Relaxed structures from a DFT study of Zr at the Σ11 (113)[1-10] symmetric tilt grain boundary in fcc Al

They can include metastable forms and reference structures, such as a clean host or a free molecule. Learned potentials proposed many of the starting structures, and made any amorphous part.

A periodic cell (Al153Zr), relaxed in r2SCAN with the first 21 atoms held:
154
Lattice="9.8863 4.6841 0 0 9.3683 0 0 0 26.8784" pbc="T T T"
Al 2.118 2.366 0
Al 4.943 2.366 0
Al 0.706 7.05 0
Al 3.531 7.05 0
Al 6.355 7.05 0
Al 9.18 7.05 0
Al 7.768 11.734 0
Al 2.118 4.904 1.335
Al 4.943 4.904 1.335
Al 7.768 4.904 1.335
Al 0.706 9.588 1.335
Al 3.531 9.588 1.335
Al 6.355 9.588 1.335
Al 9.18 9.588 1.335
Al 2.118 4.904 25.543
Al 4.943 4.904 25.543
Al 7.768 4.904 25.543
Al 0.706 9.588 25.543
Al 3.531 9.588 25.543
Al 6.355 9.588 25.543
Al 9.18 9.588 25.543
Al 0.705 2.766 2.462
Al 3.532 2.766 2.466
Al 2.119 7.455 2.461
Al 4.944 7.458 2.467
Al 7.767 7.451 2.46
Al 6.356 12.139 2.461
Al 9.181 12.14 2.466
Al 0.706 5.33 3.708
Al 3.53 5.331 3.709
Al 6.356 5.327 3.712
Al 9.184 5.33 3.713
Al 2.119 10.012 3.713
Al 4.941 10.014 3.714
Al 7.766 10.014 3.713
Al 2.12 3.193 4.888
Al 4.944 3.193 4.893
Al 0.71 7.882 4.892
Al 3.529 7.882 4.893
Al 6.358 7.879 4.894
Al 9.181 7.875 4.891
Al 7.771 12.563 4.894
Al 0.711 1.063 6.116
Al 4.944 5.749 6.114
Al 7.771 5.745 6.118
Al 2.118 5.754 6.113
Al 3.534 10.433 6.118
Al 6.357 10.434 6.119
Al 9.184 10.433 6.117
Al 0.705 3.619 7.294
Al 3.531 3.618 7.293
Al 6.353 3.611 7.306
Al 2.119 8.309 7.315
Al 4.944 8.302 7.307
Al 7.769 8.296 7.306
Al 9.182 12.983 7.307
Al 2.123 1.493 8.531
Al 0.708 6.175 8.521
Al 3.529 6.174 8.519
Al 6.356 6.164 8.534
Al 9.178 6.16 8.529
Al 4.945 10.848 8.526
Al 7.768 10.849 8.532
Al 2.122 4.048 9.689
Al 4.928 4.033 9.708
Al 7.758 4.019 9.715
Al 0.701 8.71 9.722
Al 3.543 8.711 9.725
Al 6.368 8.706 9.715
Al 9.194 8.717 9.711
Al 0.701 1.904 10.944
Al 3.539 1.907 10.945
Al 2.117 6.584 10.951
Al 4.951 6.585 10.967
Al 7.768 6.576 10.961
Al 6.356 11.262 10.962
Al 9.173 11.268 10.965
Al 6.359 4.444 12.097
Al 9.174 4.445 12.102
Al 0.7 4.474 12.083
Al 3.53 4.472 12.076
Al 2.121 9.118 12.097
Al 4.95 9.132 12.109
Al 7.76 9.134 12.1
Zr 2.12 2.341 13.439
Al 0.706 7.008 13.434
Al 3.549 7.01 13.434
Al 6.363 6.976 13.435
Al 9.135 6.99 13.437
Al 4.997 11.668 13.432
Al 7.772 11.666 13.431
Al 6.378 4.449 14.769
Al 9.193 4.45 14.766
Al 0.706 4.474 14.785
Al 3.554 4.473 14.783
Al 2.136 9.125 14.785
Al 4.963 9.132 14.769
Al 7.776 9.133 14.774
Al 0.71 1.905 15.939
Al 3.546 1.908 15.932
Al 2.129 6.591 15.917
Al 4.961 6.589 15.904
Al 7.776 6.583 15.911
Al 6.365 11.268 15.909
Al 9.18 11.276 15.903
Al 2.125 4.049 17.184
Al 4.943 4.035 17.159
Al 7.768 4.024 17.157
Al 0.709 8.716 17.152
Al 3.551 8.712 17.15
Al 6.377 8.707 17.161
Al 9.203 8.721 17.164
Al 2.126 1.492 18.34
Al 6.367 6.171 18.341
Al 9.19 6.162 18.345
Al 4.958 10.846 18.345
Al 7.776 10.854 18.342
Al 0.714 6.181 18.352
Al 3.54 6.177 18.354
Al 0.712 3.619 19.581
Al 3.538 3.621 19.579
Al 6.362 3.612 19.566
Al 2.126 8.31 19.558
Al 4.951 8.299 19.567
Al 7.776 8.296 19.569
Al 9.187 12.983 19.565
Al 0.711 1.066 20.756
Al 4.95 5.748 20.762
Al 7.774 5.748 20.757
Al 2.126 5.751 20.766
Al 3.536 10.432 20.758
Al 6.363 10.432 20.757
Al 9.186 10.431 20.761
Al 2.122 3.195 21.985
Al 4.945 3.192 21.984
Al 0.711 7.877 21.984
Al 3.535 7.875 21.983
Al 6.358 7.877 21.981
Al 9.183 7.875 21.986
Al 7.77 12.558 21.978
Al 0.707 5.327 23.167
Al 3.534 5.326 23.167
Al 6.355 5.328 23.163
Al 9.181 5.329 23.159
Al 2.121 10.013 23.162
Al 4.943 10.014 23.161
Al 7.77 10.012 23.163
Al 0.706 2.766 24.411
Al 3.533 2.769 24.412
Al 2.12 7.449 24.413
Al 4.946 7.448 24.409
Al 7.771 7.453 24.417
Al 6.355 12.135 24.415
Al 9.181 12.136 24.412

A periodic cell (Al153Zr), relaxed in r2SCAN with the first 21 atoms held:
154
Lattice="9.8863 4.6841 0 0 9.3683 0 0 0 26.8784" pbc="T T T"
Al 2.118 2.366 0
Al 4.943 2.366 0
Al 0.706 7.05 0
Al 3.531 7.05 0
Al 6.355 7.05 0
Al 9.18 7.05 0
Al 7.768 11.734 0
Al 2.118 4.904 1.335
Al 4.943 4.904 1.335
Al 7.768 4.904 1.335
Al 0.706 9.588 1.335
Al 3.531 9.588 1.335
Al 6.355 9.588 1.335
Al 9.18 9.588 1.335
Al 2.118 4.904 25.543
Al 4.943 4.904 25.543
Al 7.768 4.904 25.543
Al 0.706 9.588 25.543
Al 3.531 9.588 25.543
Al 6.355 9.588 25.543
Al 9.18 9.588 25.543
Al 0.71 2.769 2.458
Al 3.53 2.771 2.461
Al 2.117 7.46 2.457
Al 4.942 7.455 2.462
Al 7.767 7.453 2.463
Al 6.358 12.139 2.463
Al 9.182 12.139 2.462
Al 0.709 5.335 3.708
Al 3.529 5.335 3.706
Al 6.352 5.328 3.715
Al 9.182 5.332 3.716
Al 2.119 10.021 3.719
Al 4.946 10.018 3.717
Al 7.771 10.013 3.714
Al 2.124 3.202 4.891
Al 4.944 3.191 4.887
Al 0.71 7.884 4.886
Al 3.529 7.881 4.885
Al 6.359 7.877 4.897
Al 9.182 7.871 4.888
Al 7.767 12.564 4.894
Al 0.703 1.056 6.127
Al 4.931 5.748 6.121
Al 7.755 5.736 6.127
Al 2.123 5.754 6.112
Al 3.544 10.425 6.131
Al 6.373 10.421 6.125
Al 9.193 10.433 6.116
Al 0.699 3.608 7.293
Al 3.537 3.609 7.295
Al 6.348 3.6 7.309
Al 2.116 8.285 7.304
Al 4.953 8.299 7.31
Al 7.777 8.286 7.309
Al 9.168 12.98 7.308
Al 2.122 1.43 8.54
Al 0.693 6.192 8.536
Al 3.541 6.189 8.53
Al 6.353 6.166 8.546
Al 9.178 6.162 8.541
Al 4.95 10.842 8.541
Al 7.769 10.851 8.547
Al 4.971 4.035 9.732
Al 7.761 4.042 9.725
Al 0.693 8.711 9.734
Al 3.544 8.711 9.732
Al 6.36 8.722 9.727
Al 9.15 8.728 9.737
Zr 2.117 4.012 9.757
Al 0.69 1.882 11.017
Al 3.552 1.881 11.008
Al 2.116 6.621 10.989
Al 4.961 6.615 10.989
Al 7.771 6.607 10.978
Al 6.351 11.289 10.975
Al 9.159 11.298 10.986
Al 6.353 4.487 12.125
Al 9.161 4.467 12.119
Al 2.12 9.137 12.13
Al 4.959 9.152 12.122
Al 7.765 9.17 12.124
Al 0.667 4.479 12.154
Al 3.564 4.484 12.154
Al 0.706 7.014 13.448
Al 2.122 2.296 13.477
Al 3.55 7.016 13.453
Al 6.384 7.02 13.455
Al 9.197 7 13.459
Al 4.946 11.684 13.463
Al 7.757 11.702 13.455
Al 0.73 4.467 14.793
Al 3.549 4.467 14.794
Al 6.38 4.475 14.79
Al 9.199 4.477 14.78
Al 2.14 9.146 14.794
Al 4.964 9.162 14.786
Al 7.784 9.162 14.791
Al 0.72 1.921 15.925
Al 3.545 1.92 15.926
Al 2.133 6.607 15.917
Al 4.953 6.609 15.916
Al 7.783 6.611 15.924
Al 6.37 11.294 15.925
Al 9.196 11.292 15.915
Al 2.135 4.044 17.177
Al 4.96 4.047 17.178
Al 7.785 4.045 17.171
Al 0.72 8.726 17.165
Al 3.551 8.729 17.168
Al 6.371 8.732 17.172
Al 9.195 8.731 17.175
Al 2.13 1.494 18.348
Al 0.718 6.177 18.346
Al 3.541 6.178 18.348
Al 6.366 6.182 18.349
Al 9.19 6.176 18.351
Al 4.957 10.86 18.351
Al 7.78 10.865 18.351
Al 0.714 3.624 19.579
Al 3.539 3.623 19.581
Al 6.365 3.624 19.575
Al 2.129 8.302 19.569
Al 4.951 8.304 19.575
Al 7.778 8.308 19.574
Al 9.191 12.985 19.574
Al 0.713 1.065 20.759
Al 2.128 5.753 20.762
Al 4.948 5.752 20.763
Al 7.774 5.753 20.758
Al 3.538 10.433 20.762
Al 6.365 10.435 20.761
Al 9.188 10.437 20.763
Al 2.124 3.195 21.989
Al 4.945 3.197 21.988
Al 0.712 7.878 21.985
Al 3.536 7.878 21.985
Al 6.361 7.879 21.985
Al 9.185 7.878 21.986
Al 7.772 12.563 21.986
Al 0.709 5.33 23.163
Al 3.532 5.331 23.162
Al 6.356 5.329 23.163
Al 9.183 5.331 23.163
Al 2.122 10.014 23.164
Al 4.946 10.016 23.164
Al 7.772 10.013 23.163
Al 0.709 2.767 24.416
Al 3.534 2.768 24.418
Al 2.12 7.451 24.415
Al 4.947 7.452 24.412
Al 7.771 7.452 24.416
Al 6.357 12.135 24.415
Al 9.184 12.137 24.415

A periodic cell (Al153Zr), relaxed in r2SCAN with the first 21 atoms held:
154
Lattice="9.8863 4.6841 0 0 9.3683 0 0 0 26.8784" pbc="T T T"
Al 2.118 2.366 0
Al 4.943 2.366 0
Al 0.706 7.05 0
Al 3.531 7.05 0
Al 6.355 7.05 0
Al 9.18 7.05 0
Al 7.768 11.734 0
Al 2.118 4.904 1.335
Al 4.943 4.904 1.335
Al 7.768 4.904 1.335
Al 0.706 9.588 1.335
Al 3.531 9.588 1.335
Al 6.355 9.588 1.335
Al 9.18 9.588 1.335
Al 2.118 4.904 25.543
Al 4.943 4.904 25.543
Al 7.768 4.904 25.543
Al 0.706 9.588 25.543
Al 3.531 9.588 25.543
Al 6.355 9.588 25.543
Al 9.18 9.588 25.543
Al 0.709 2.771 2.461
Al 3.531 2.769 2.463
Al 2.115 7.461 2.466
Al 4.943 7.456 2.466
Al 7.768 7.451 2.463
Al 6.359 12.141 2.465
Al 9.181 12.143 2.466
Al 0.703 5.341 3.709
Al 3.528 5.334 3.709
Al 6.356 5.33 3.712
Al 9.184 5.335 3.711
Al 2.119 10.021 3.711
Al 4.946 10.018 3.711
Al 7.769 10.019 3.709
Al 2.12 3.205 4.883
Al 4.942 3.197 4.893
Al 0.708 7.897 4.906
Al 3.534 7.89 4.895
Al 6.361 7.882 4.891
Al 9.185 7.89 4.885
Al 7.773 12.573 4.896
Al 0.714 1.082 6.124
Al 7.771 5.747 6.116
Al 2.119 5.762 6.11
Al 4.949 5.752 6.12
Al 3.533 10.434 6.113
Al 6.358 10.438 6.117
Al 9.186 10.45 6.112
Al 0.71 3.637 7.291
Al 3.517 3.62 7.303
Al 6.341 3.607 7.309
Al 2.129 8.308 7.324
Al 4.963 8.293 7.306
Al 7.781 8.306 7.301
Al 9.178 12.991 7.322
Al 2.127 1.496 8.527
Al 0.705 6.175 8.526
Al 3.543 6.174 8.529
Al 6.365 6.157 8.53
Al 9.176 6.178 8.527
Al 4.94 10.84 8.529
Al 7.755 10.857 8.531
Al 4.936 4.028 9.721
Al 7.757 4.027 9.719
Al 2.125 4.07 9.702
Al 0.711 8.712 9.733
Al 3.549 8.71 9.719
Al 6.365 8.713 9.725
Al 9.173 8.755 9.712
Zr 0.711 1.941 11.007
Al 3.565 1.897 10.969
Al 2.135 6.604 10.969
Al 4.956 6.593 10.972
Al 7.74 6.592 10.98
Al 6.346 11.279 10.97
Al 9.167 11.291 10.972
Al 9.163 4.426 12.143
Al 0.698 4.549 12.146
Al 3.532 4.466 12.098
Al 6.352 4.462 12.102
Al 2.14 9.107 12.137
Al 4.944 9.142 12.102
Al 7.756 9.155 12.102
Al 6.362 7.001 13.45
Al 4.961 11.686 13.448
Al 2.127 2.322 13.497
Al 0.719 7.002 13.471
Al 3.549 7 13.454
Al 9.197 7.006 13.498
Al 7.774 11.687 13.453
Al 9.2 4.441 14.818
Al 0.727 4.468 14.825
Al 3.539 4.453 14.769
Al 6.368 4.458 14.774
Al 2.143 9.12 14.819
Al 4.975 9.14 14.776
Al 7.802 9.138 14.769
Al 0.72 1.905 15.937
Al 3.55 1.9 15.913
Al 2.141 6.587 15.924
Al 4.963 6.593 15.915
Al 7.787 6.587 15.914
Al 6.368 11.277 15.914
Al 9.191 11.276 15.921
Al 2.142 4.027 17.181
Al 4.96 4.027 17.159
Al 7.779 4.031 17.168
Al 0.723 8.709 17.185
Al 3.556 8.715 17.168
Al 6.373 8.713 17.161
Al 9.191 8.71 17.181
Al 0.719 6.163 18.35
Al 3.544 6.166 18.347
Al 6.368 6.167 18.346
Al 4.958 10.848 18.349
Al 7.778 10.849 18.346
Al 2.133 1.48 18.352
Al 9.19 6.163 18.35
Al 0.717 3.608 19.579
Al 3.54 3.608 19.575
Al 6.362 3.61 19.572
Al 2.131 8.29 19.573
Al 4.957 8.296 19.574
Al 7.776 8.294 19.577
Al 9.187 12.975 19.573
Al 0.716 1.056 20.759
Al 2.129 5.74 20.759
Al 4.951 5.741 20.76
Al 7.774 5.743 20.76
Al 3.54 10.43 20.762
Al 6.363 10.425 20.761
Al 9.19 10.424 20.76
Al 2.124 3.189 21.989
Al 4.949 3.187 21.987
Al 0.712 7.869 21.985
Al 3.538 7.867 21.985
Al 6.361 7.873 21.986
Al 9.185 7.871 21.988
Al 7.774 12.556 21.985
Al 0.708 5.324 23.163
Al 3.532 5.323 23.163
Al 6.356 5.325 23.164
Al 9.183 5.326 23.162
Al 2.122 10.012 23.163
Al 4.949 10.01 23.164
Al 7.772 10.006 23.16
Al 0.708 2.767 24.417
Al 3.533 2.765 24.418
Al 2.119 7.45 24.416
Al 4.947 7.45 24.416
Al 7.771 7.45 24.415
Al 6.357 12.134 24.416
Al 9.182 12.133 24.417

A periodic cell (Al153Zr), relaxed in r2SCAN with the first 21 atoms held:
154
Lattice="9.8863 4.6841 0 0 9.3683 0 0 0 26.8784" pbc="T T T"
Al 2.118 2.366 0
Al 4.943 2.366 0
Al 0.706 7.05 0
Al 3.531 7.05 0
Al 6.355 7.05 0
Al 9.18 7.05 0
Al 7.768 11.734 0
Al 2.118 4.904 1.335
Al 4.943 4.904 1.335
Al 7.768 4.904 1.335
Al 0.706 9.588 1.335
Al 3.531 9.588 1.335
Al 6.355 9.588 1.335
Al 9.18 9.588 1.335
Al 2.118 4.904 25.543
Al 4.943 4.904 25.543
Al 7.768 4.904 25.543
Al 0.706 9.588 25.543
Al 3.531 9.588 25.543
Al 6.355 9.588 25.543
Al 9.18 9.588 25.543
Al 0.707 2.769 2.461
Al 3.531 2.767 2.46
Al 2.118 7.454 2.458
Al 4.941 7.454 2.458
Al 7.768 7.452 2.46
Al 6.355 12.136 2.464
Al 9.178 12.139 2.465
Al 0.706 5.325 3.712
Al 3.53 5.33 3.709
Al 6.353 5.328 3.711
Al 9.181 5.329 3.712
Al 2.118 10.015 3.711
Al 4.938 10.017 3.713
Al 7.766 10.013 3.713
Al 2.122 3.194 4.887
Al 4.942 3.196 4.889
Al 0.706 7.879 4.886
Al 3.527 7.883 4.885
Al 6.35 7.878 4.884
Al 9.179 7.874 4.889
Al 7.767 12.563 4.889
Al 0.708 1.065 6.118
Al 7.764 5.743 6.114
Al 2.119 5.752 6.111
Al 4.941 5.751 6.108
Al 3.531 10.444 6.128
Al 6.356 10.436 6.117
Al 9.181 10.427 6.114
Al 0.705 3.605 7.3
Al 3.532 3.625 7.312
Al 6.347 3.607 7.298
Al 2.119 8.304 7.293
Al 4.937 8.301 7.293
Al 7.763 8.293 7.296
Al 9.177 12.979 7.296
Al 2.11 1.48 8.542
Al 9.16 6.149 8.524
Al 0.716 6.165 8.522
Al 3.532 6.18 8.517
Al 6.334 6.164 8.525
Al 4.948 10.849 8.543
Al 7.779 10.835 8.521
Al 2.115 4.031 9.718
Al 4.933 4.034 9.72
Al 7.761 4.01 9.693
Al 0.692 8.71 9.705
Al 3.524 8.711 9.703
Al 6.359 8.71 9.704
Al 9.176 8.692 9.69
Al 0.694 1.888 10.956
Al 3.53 1.888 10.965
Al 2.107 6.617 10.951
Al 4.942 6.611 10.95
Al 7.761 6.583 10.96
Al 6.364 11.256 10.957
Al 9.177 11.271 10.96
Al 0.645 4.439 12.056
Al 6.391 4.434 12.059
Al 9.164 4.451 12.091
Al 2.103 9.146 12.099
Al 4.946 9.146 12.095
Al 7.767 9.133 12.094
Zr 3.515 4.472 12.22
Al 0.725 6.989 13.423
Al 6.361 6.997 13.43
Al 9.188 6.996 13.424
Al 7.774 11.68 13.423
Al 2.111 2.253 13.458
Al 3.542 7.07 13.487
Al 4.97 11.636 13.452
Al 0.786 4.47 14.727
Al 6.334 4.474 14.739
Al 9.198 4.464 14.764
Al 2.133 9.146 14.777
Al 7.798 9.149 14.766
Al 4.967 9.151 14.777
Al 3.554 4.457 14.962
Al 0.724 1.937 15.902
Al 7.789 6.598 15.892
Al 6.368 11.304 15.904
Al 9.2 11.28 15.89
Al 3.541 1.883 15.965
Al 2.127 6.617 15.955
Al 4.973 6.62 15.951
Al 7.793 4.045 17.148
Al 9.193 8.731 17.148
Al 2.113 4.037 17.196
Al 4.988 4.037 17.199
Al 0.719 8.732 17.155
Al 3.549 8.727 17.177
Al 6.376 8.733 17.157
Al 6.375 6.181 18.35
Al 9.19 6.182 18.342
Al 4.968 10.86 18.35
Al 7.787 10.868 18.342
Al 2.122 1.492 18.35
Al 0.718 6.181 18.351
Al 3.545 6.176 18.374
Al 0.707 3.62 19.582
Al 3.541 3.617 19.575
Al 6.381 3.618 19.586
Al 2.129 8.307 19.58
Al 4.957 8.309 19.578
Al 7.781 8.305 19.565
Al 9.192 12.988 19.566
Al 0.713 1.064 20.761
Al 2.127 5.75 20.766
Al 4.957 5.751 20.766
Al 7.781 5.753 20.76
Al 3.541 10.438 20.759
Al 6.37 10.43 20.762
Al 9.186 10.437 20.763
Al 2.123 3.195 21.985
Al 4.949 3.196 21.99
Al 0.712 7.873 21.986
Al 3.536 7.877 21.988
Al 6.36 7.875 21.985
Al 9.184 7.881 21.988
Al 7.778 12.565 21.99
Al 0.706 5.331 23.166
Al 3.535 5.331 23.165
Al 6.358 5.33 23.166
Al 9.182 5.33 23.16
Al 2.121 10.013 23.163
Al 4.946 10.012 23.165
Al 7.77 10.013 23.162
Al 0.709 2.768 24.414
Al 3.533 2.768 24.419
Al 2.12 7.451 24.416
Al 4.944 7.451 24.416
Al 7.769 7.452 24.415
Al 6.356 12.138 24.417
Al 9.183 12.135 24.416

A slab (Al153Zr), relaxed in r2SCAN with the first 21 atoms held:
154
Lattice="9.8863 4.6841 0 0 9.3683 0 0 0 38.39" pbc="T T F"
Al 2.116 4.889 18.475
Al 4.94 4.889 18.475
Al 7.765 4.889 18.475
Al 0.703 9.573 18.475
Al 3.528 9.573 18.475
Al 6.353 9.573 18.475
Al 9.177 9.573 18.475
Al 2.116 2.359 19.804
Al 4.94 2.359 19.804
Al 0.704 7.043 19.804
Al 3.528 7.043 19.804
Al 6.353 7.043 19.804
Al 9.177 7.043 19.804
Al 7.765 11.727 19.804
Al 2.116 4.893 21.148
Al 4.94 4.893 21.148
Al 7.765 4.893 21.148
Al 0.703 9.577 21.148
Al 3.528 9.577 21.148
Al 6.353 9.577 21.148
Al 9.177 9.577 21.148
Al 2.12 2.284 6.486
Al 0.709 6.966 6.487
Al 3.534 6.965 6.485
Al 6.36 6.966 6.484
Al 9.184 6.966 6.486
Al 4.947 11.65 6.487
Al 7.772 11.651 6.487
Al 0.711 4.425 7.56
Al 3.537 4.424 7.558
Al 6.362 4.424 7.559
Al 9.185 4.424 7.56
Al 2.123 9.109 7.556
Al 4.948 9.107 7.557
Al 7.773 9.108 7.557
Al 0.709 1.882 8.88
Al 3.535 1.882 8.88
Al 2.122 6.566 8.88
Al 4.947 6.565 8.879
Al 7.771 6.565 8.879
Al 9.183 11.25 8.88
Al 6.359 11.25 8.879
Al 2.131 4.035 10.025
Al 4.955 4.035 10.025
Al 7.779 4.035 10.024
Al 0.718 8.72 10.023
Al 3.543 8.719 10.022
Al 6.368 8.719 10.023
Al 9.191 8.719 10.025
Al 2.125 1.481 11.277
Al 0.712 6.165 11.278
Al 3.537 6.166 11.277
Al 6.362 6.165 11.276
Al 9.185 6.165 11.277
Al 4.95 10.849 11.277
Al 7.774 10.849 11.276
Al 0.71 3.617 12.466
Al 3.536 3.618 12.466
Al 6.36 3.617 12.464
Al 2.123 8.302 12.464
Al 4.948 8.302 12.463
Al 7.771 8.301 12.464
Al 9.184 12.986 12.463
Al 0.707 1.054 13.688
Al 2.12 5.737 13.688
Al 4.945 5.736 13.688
Al 7.768 5.736 13.686
Al 3.532 10.421 13.687
Al 6.356 10.421 13.687
Al 9.179 10.42 13.687
Al 2.114 3.176 14.895
Al 4.939 3.176 14.893
Al 0.701 7.861 14.892
Al 3.527 7.86 14.892
Al 6.351 7.859 14.893
Al 9.175 7.859 14.894
Al 7.763 12.543 14.893
Al 0.7 5.31 16.09
Al 3.526 5.31 16.089
Al 6.35 5.31 16.089
Al 9.174 5.311 16.088
Al 2.113 9.995 16.09
Al 4.938 9.995 16.089
Al 7.761 9.993 16.09
Al 0.701 2.753 17.332
Al 3.526 2.754 17.332
Al 2.115 7.436 17.33
Al 4.939 7.439 17.332
Al 7.763 7.437 17.33
Al 6.35 12.122 17.33
Al 9.174 12.121 17.331
Al 0.705 2.759 22.277
Al 3.525 2.76 22.274
Al 2.113 7.445 22.27
Al 4.938 7.443 22.271
Al 7.762 7.439 22.281
Al 6.354 12.124 22.279
Al 9.179 12.125 22.27
Al 0.706 5.324 23.527
Al 3.528 5.323 23.528
Al 6.351 5.316 23.538
Al 9.18 5.321 23.539
Al 2.119 10.013 23.548
Al 4.943 10.007 23.534
Al 7.772 10.001 23.535
Al 2.123 3.199 24.727
Al 4.937 3.183 24.708
Al 0.711 7.876 24.699
Al 3.528 7.874 24.701
Al 6.36 7.869 24.702
Al 9.19 7.869 24.709
Al 7.77 12.553 24.698
Al 7.761 5.742 25.949
Al 2.124 5.763 25.947
Al 6.377 10.424 25.944
Al 0.709 1.073 25.965
Al 4.927 5.75 25.96
Al 3.542 10.437 25.963
Al 9.208 10.434 25.955
Al 6.351 3.609 27.113
Al 2.127 8.288 27.135
Al 4.953 8.303 27.119
Al 7.791 8.293 27.109
Al 9.186 12.988 27.122
Al 0.736 3.623 27.162
Al 3.513 3.625 27.164
Al 2.132 1.437 28.385
Al 0.722 6.173 28.417
Al 3.538 6.173 28.411
Al 6.365 6.189 28.367
Al 9.194 6.18 28.373
Al 4.955 10.866 28.369
Al 7.783 10.871 28.369
Al 5.006 4.049 29.512
Al 7.777 4.051 29.509
Al 0.702 8.687 29.54
Al 3.558 8.69 29.536
Al 6.367 8.736 29.507
Al 9.138 8.74 29.517
Zr 2.129 3.967 29.751
Al 7.814 6.613 30.811
Al 5.032 6.653 30.835
Al 6.33 11.296 30.808
Al 9.111 11.339 30.834
Al 0.69 1.8 30.893
Al 3.567 1.802 30.886
Al 2.128 6.585 30.926
Al 6.469 4.503 31.942
Al 7.676 9.188 31.936
Al 0.418 4.466 31.967
Al 3.842 4.463 31.963
Al 9.173 4.467 31.978
Al 2.132 9.013 31.984
Al 4.97 9.156 31.974

A slab (Al153Zr), relaxed in r2SCAN with the first 21 atoms held:
154
Lattice="9.8863 4.6841 0 0 9.3683 0 0 0 38.39" pbc="T T F"
Al 2.116 4.889 18.475
Al 4.94 4.889 18.475
Al 7.765 4.889 18.475
Al 0.703 9.573 18.475
Al 3.528 9.573 18.475
Al 6.353 9.573 18.475
Al 9.177 9.573 18.475
Al 2.116 2.359 19.804
Al 4.94 2.359 19.804
Al 0.704 7.043 19.804
Al 3.528 7.043 19.804
Al 6.353 7.043 19.804
Al 9.177 7.043 19.804
Al 7.765 11.727 19.804
Al 2.116 4.893 21.148
Al 4.94 4.893 21.148
Al 7.765 4.893 21.148
Al 0.703 9.577 21.148
Al 3.528 9.577 21.148
Al 6.353 9.577 21.148
Al 9.177 9.577 21.148
Al 2.121 2.272 6.484
Al 0.708 6.956 6.483
Al 3.532 6.955 6.485
Al 6.358 6.954 6.488
Al 9.183 6.955 6.484
Al 4.945 11.639 6.485
Al 7.771 11.64 6.485
Al 0.71 4.414 7.557
Al 3.534 4.414 7.558
Al 6.36 4.412 7.558
Al 9.185 4.414 7.556
Al 2.123 9.098 7.557
Al 4.946 9.097 7.558
Al 7.772 9.098 7.557
Al 0.708 1.872 8.878
Al 3.532 1.872 8.878
Al 2.121 6.556 8.878
Al 4.946 6.556 8.879
Al 7.771 6.556 8.879
Al 6.358 11.24 8.878
Al 9.184 11.241 8.878
Al 2.129 4.025 10.023
Al 4.954 4.025 10.023
Al 7.779 4.026 10.023
Al 0.716 8.71 10.021
Al 3.541 8.711 10.023
Al 6.367 8.71 10.023
Al 9.191 8.71 10.023
Al 2.123 1.473 11.276
Al 0.711 6.157 11.276
Al 3.535 6.156 11.275
Al 6.361 6.157 11.276
Al 9.185 6.157 11.276
Al 4.948 10.841 11.276
Al 7.772 10.841 11.276
Al 0.709 3.61 12.464
Al 3.534 3.611 12.463
Al 6.36 3.609 12.464
Al 2.122 8.294 12.463
Al 4.947 8.294 12.463
Al 7.772 8.294 12.464
Al 9.184 12.979 12.463
Al 0.707 1.047 13.686
Al 2.118 5.73 13.686
Al 4.944 5.731 13.685
Al 7.769 5.731 13.686
Al 3.53 10.415 13.688
Al 6.355 10.414 13.687
Al 9.18 10.414 13.686
Al 2.113 3.17 14.893
Al 4.939 3.171 14.895
Al 0.702 7.856 14.892
Al 3.527 7.856 14.89
Al 6.352 7.855 14.893
Al 9.175 7.855 14.894
Al 7.764 12.54 14.893
Al 0.701 5.308 16.09
Al 3.525 5.308 16.09
Al 6.35 5.307 16.09
Al 9.174 5.308 16.088
Al 2.112 9.991 16.09
Al 4.936 9.992 16.09
Al 7.763 9.992 16.09
Al 0.702 2.752 17.332
Al 3.527 2.751 17.333
Al 2.114 7.437 17.332
Al 4.939 7.437 17.332
Al 7.763 7.436 17.334
Al 6.352 12.121 17.333
Al 9.175 12.121 17.333
Al 0.701 2.759 22.278
Al 3.528 2.755 22.273
Al 2.113 7.442 22.28
Al 4.94 7.438 22.277
Al 7.766 7.436 22.277
Al 6.354 12.125 22.277
Al 9.179 12.126 22.279
Al 0.704 5.329 23.531
Al 3.527 5.321 23.532
Al 6.359 5.315 23.537
Al 9.18 5.322 23.537
Al 2.115 10.008 23.536
Al 4.942 10.001 23.534
Al 7.767 10.003 23.532
Al 2.122 3.196 24.695
Al 4.944 3.183 24.7
Al 0.711 7.893 24.727
Al 3.532 7.877 24.709
Al 6.36 7.868 24.7
Al 9.184 7.879 24.698
Al 7.777 12.559 24.709
Al 2.126 5.779 25.947
Al 4.95 5.752 25.943
Al 6.365 10.437 25.94
Al 9.19 10.462 25.947
Al 0.715 1.092 25.982
Al 7.784 5.749 25.955
Al 3.532 10.436 25.951
Al 3.514 3.614 27.124
Al 6.342 3.601 27.122
Al 0.717 3.657 27.102
Al 4.977 8.285 27.117
Al 7.802 8.295 27.121
Al 2.132 8.325 27.165
Al 9.187 13.008 27.166
Al 2.119 1.515 28.443
Al 6.384 6.14 28.366
Al 0.72 6.21 28.402
Al 3.56 6.172 28.372
Al 9.211 6.192 28.439
Al 4.946 10.828 28.365
Al 7.769 10.857 28.378
Al 4.933 3.986 29.517
Al 7.733 3.983 29.523
Al 2.112 4.065 29.514
Al 3.591 8.672 29.52
Al 6.398 8.67 29.517
Al 9.212 8.747 29.516
Al 0.722 8.767 29.602
Al 3.602 1.795 30.826
Al 4.982 6.496 30.832
Al 7.725 6.482 30.827
Al 6.343 11.183 30.831
Al 2.187 6.641 30.867
Al 9.144 11.326 30.866
Zr 0.723 2.039 31.046
Al 3.456 4.344 31.902
Al 6.297 4.32 31.918
Al 9.124 4.426 31.944
Al 5.031 9.003 31.913
Al 7.875 9.029 31.902
Al 2.21 9.111 31.94
Al 0.722 4.714 31.973
